Computed values

[r2SCAN] zincblende BN (F-43m, No. 216), K interstitial migration, q = +1: energy barrier for three-dimensional migration = 1.49 eV
[r2SCAN] Tm2O2S (P-3m1, No. 164), neutral S-site vacancy, S-rich conditions: formation energy before relaxation = 5.17 eV, change in the non-4f part of the net moment = 0.0 Bohr magnetons
[r2SCAN with HSE06 band edges] AgMgAsO4 (I-4), Mo on As's site (remark: further charges may be stable): number of unpaired electrons (q = +1) = 0.00, number of unpaired electrons (q = 0) = 1
[r2SCAN with HSE06 band edges] natrotantite (Ta4Na2O11), O-site vacancy, Wyckoff position 36f (0.03, 0.28, 0.53), at the chemical potential limit most favorable to the defect (remark: further charges may be stable): charge-state +2 formation energy (E_F at the VB maximum) = -5.92 eV, charge-state +1 formation energy (E_F at the VB maximum) = -1.80 eV, charge-state 0 formation energy (E_F at the VB maximum) = 2.57 eV
[r2SCAN+rVV10 with HSE06 band edges] Cu2HgSiTe2Se2 (C2), Cu vacancy, in the growth that favours it most: charge-state 0 formation energy (E_F at the VB maximum) = 0.47 eV, charge-state -1 formation energy (E_F at the VB maximum) = 0.49 eV
[r2SCAN+U] CaV0.625Sn0.375O3 (Pnma, No. 62), random substitutional alloy: average magnitude of the local V spin moment (atomic spheres) = 0.78 Bohr magnetons
[HSE06] BeRb2F4 (Pnma, No. 62), (1 0 0) face, terminated by Rb over F, from the bulk band edges: valence band maximum below the vacuum level = 7.88 eV
[HSE06] TlCs (Fddd, No. 70), (0 1 0) face, terminated by TlCs over Cs4Tl4, from the bulk band edges: conduction band minimum below the vacuum level = 1.61 eV
[r2SCAN+rVV10] SiAsSe3 (R-3), (01-18) surface, ending in Se over Se, As (out of SiAs), Si (out of SiAs), Se, Se and Se: surface energy σ = 0.28 J m⁻²
[HSE06] alpha-Al2O3 (R-3c), C on O's site next to Zr on Al's site (remark: C_O–Zr_Al(+4) may not be converged; the host may rearrange around C_O–Zr_Al(+4)): ε(4+/3+) − E_v = 1.55 eV, E_c − ε(4+/3+) = 6.56 eV
[r2SCAN] NaPrTiO4 (P4/nmm), neutral Na vacancy, Na-rich: formation energy before relaxation = 4.84 eV
[r2SCAN with HSE06 band edges] IrAs3 (Im-3, No. 204), N on the As site (remark: further charges may be stable): E_ZPL (electron capture, initial charge -1) = 0.55 eV, Franck–Condon shift for electron capture at charge -1 = 0.35 eV, average phonon energy for electron capture in charge state -1 = 12 meV, lower bound to the Huang-Rhys S factor for electron capture at a centre in charge state -1 = 29.5, classical electron capture barrier ΔE_b (initial charge -1) = 0.03 eV
[r2SCAN with HSE06 band edges] orthorhombic BaF2 (Pnma), Ba vacancy: spectral width of the emission at room temperature (e⁻ capture, initial q = -1) = 0.76 eV
[r2SCAN+rVV10] PtSbS4 (C2/m): area-normalized exfoliation energy = 20.1 meV/Å², per-atom exfoliation energy = 75 meV per atom, monolayer DOS at E_F = 0.51 per eV per atom, single-layer work function Φ = 5.04 eV, layer thickness d (between outermost atomic centres) = 2.93 Å
[DD-RSH-CAM] GaCdON (Pca21, No. 29), N on the O site: ε(0/-) − E_v = 1.40 eV, E_c − ε(0/-) = 0.68 eV
[r2SCAN+rVV10] ZnSnSbP (Cc), (010) surface, ending in Zn over P: E_CBM − E_SS (lowest unoccupied surface state) = 0.31 eV, scalar surface stress ½ Tr f (positive if tensile) = 0.4 N/m
[r2SCAN] SnSr2 (Pnma, No. 62), (1 0 0) face, terminated by Sr over Sr: calculated E_g,surf = 0.28 eV
[HSE06] Ga2MgO4 (P4122, No. 91), N on the O site, 8d site (0.26, 0.49, 0.99): ε(+/0) − E_v = 1.21 eV, E_c − ε(+/0) = 3.55 eV, ε(0/-) − E_v = 2.46 eV, E_c − ε(0/-) = 2.29 eV
[r2SCAN+rVV10] Ba3N (P63/mcm), (21-30) surface, ending in Ba over Ba, Ba and 2 N: scalar surface stress ½ Tr f (positive if tensile) = 0.2 N/m
[r2SCAN] Fe7Ta6 (R-3m, No. 166), (01-12) face, terminated by a half-occupied layer of Fe over Ta, Fe and Ta2Fe2: surface energy σ = 2.97 J m⁻²
[r2SCAN+rVV10 with HSE06 band edges] Ga2MgSe2S2 (R-3m, No. 166), N on the S site, under the most favorable growth conditions for the defect (remark: further charges may be stable): charge-state 0 formation energy (E_F at the VB maximum) = 2.74 eV, charge-state -1 formation energy (E_F at the VB maximum) = 3.45 eV
[r2SCAN] Zr5Ga3 (P63/mcm), (0001) surface, ending in Zr3Ga3 over 2 Zr: E_vac − E_F = 4.13 eV
[PBE0] cubic CaF2, Na-O pair (Na(Ca)–O(F)) (remark: the host may rearrange around Na_Ca–O_F(0)): ε(0/-) − E_v = 3.38 eV
[r2SCAN] Ti2Bi2Sr2OF2 (I4/mmm, No. 139), neutral Sr-site vacancy, Sr-rich conditions: formation energy before relaxation = 4.26 eV, change in net magnetic moment = 0.0 Bohr magnetons